compound & case & theory & remark & energy of segregation from the centre of the film (negative if favourable) [eV per Zn] \\
\hline
unsupported (110) slab of rutile SnO₂ (space group P42/mnm) containing 6 cation layers & 2×1 cell, bare, 1 Zn_Sn + 1 V_O per 43 Å² cell, dopants in the second cation layer & one-shot HSE06 on r2SCAN+rVV10 orbitals and geometries & the same calculation in r2SCAN+rVV10 missed its lab check & -0.091 \\